Calculated properties

Crystal & Symmetry & System & Functional & Remark & me* [m0] \\
\hline
Lu4N2O3 & No. 12 & - & r²SCAN & - & 0.78 \\
Mg2HgZn3Se6 & No. 156 & - & r²SCAN+rVV10 & - & 0.12 \\
Na2BaSiTe4 & No. 121 & - & vdW-DF-C09 & - & 0.35 \\
ZrSn2S4Se2 & No. 8 & - & LDA & - & 0.63 \\
PdSnSeS2 & C2/m & - & optB88-vdW & - & 0.35 \\
ZnAlSbTe & No. 160 & - & WC & - & 0.09 \\
Sc3InY2N6 & P3m1 & - & TASK & - & 0.40 \\
Cs2CaS2O8 & No. 166 & - & r²SCAN & - & 0.58 \\
BaAlInO4 & No. 173 & - & TASK & - & 0.51 \\
MgCa2S3 & No. 71 & - & LDA & - & 0.45 \\
CaGaH5 & No. 216 & - & TASK & - & 0.47 \\
ZnSiN2 (zinc silicon nitride) & No. 156 & - & LDA+U & - & 0.27 \\
ordered Mg0.5Zn0.5CN2 & No. 166 & superlattice with 1/1 periodicity & TASK & - & 0.91 \\
ordered K0.25Rb0.75BrF & No. 38 & - & SG4 & - & 1.11 \\
ordered Cd0.5Zn0.5Se0.25Te0.75 & No. 8 & - & SOGGA & - & 0.06 \\
SnPtS2Se2 & No. 12 & - & LDA & doubtful: the gap is so narrow that the bands may be inverted & 0.45 \\